First-principles data

Al2PSb [R3m], (11-20) surface, 4.1 Å film
functional: DFT (PBEsol)
conduction band minimum below the vacuum level: 3.77 eV

NaAsF6 [Fm-3m], (001) surface, 12.1 Å film
functional: hybrid DFT (HSE06)
conduction band minimum below the vacuum level: 3.98 eV